{"formula": "elemental silicon (Si)", "case": "(N_Si–In_Si) defect complex, charge 0, C3v symmetry, local vibrational mode: the only one, 2-fold degenerate", "xc": "r2SCAN", "change in harmonic vibrational frequency on ¹⁵N labelling of the ¹⁴N atom of the defect [1/cm]": -13.7}
{"formula": "4H-carborundum", "sg": "P6_3mc, No. 186", "case": "(Si_C–C_Si) defect complex, 4H polytype, charge 0, Cs symmetry, local vibrational mode: the 2nd highest of 4, mostly of atoms other than the defect's C and Si, in a phonon gap", "xc": "r2SCAN", "remark": "its lab check passed, but had no case like this", "Δω_harm (¹²C→¹³C at defect C) [1/cm]": -0.6}
{"formula": "β-trisilicon tetranitride", "case": "(Mg_Si–C_Si) defect complex, charge -1, C1 symmetry, local vibrational mode: the 2nd highest of 3 found about its light atoms", "xc": "r2SCAN", "remark": "further local modes may be missing", "Δω_harm (¹²C→¹³C at defect C) [1/cm]": -20.8, "harmonic ¹⁴N → ¹⁵N isotope shift for an N atom 1.40 Å from the defect C atom [1/cm]": -5.2}
{"formula": "gallium mononitride (GaN)", "case": "(H_i–S_N) defect complex, charge 0, Cs symmetry, local vibrational mode: the 3rd highest of 3", "xc": "r2SCAN", "H→D isotope shift of the defect's harmonic vibrational frequency [1/cm]": -316.3, "harmonic frequency ratio r = ω(H)/ω(D) for deuterium substitution of the defect's hydrogen": 1.350}